PBE predicts that Ni12Si7 [R-3m, rhombohedral] has a net spin moment of 0.00 Bohr magnetons per atom.